Compound; System; Theory; Remark; Shortest distance from the molecule's Al to an inhibitor's H [Å]; Height of the precursor's Al above the undisturbed layer's top heavy atom [Å]; Net Bader charge of the adsorbed molecule [e]
bare Mo(110) slab; "AlCl3 adsorbed on a full inhibitor layer of butanethiol (bound by BuSH → C4H9S* + ½ H2; 5.9 per nm²), less one molecule per cell,, slab cell with a surface area of 1.54 nm²"; r²SCAN+rVV10; it binds more strongly between the inhibitors; 2.02; 1.6; 0.01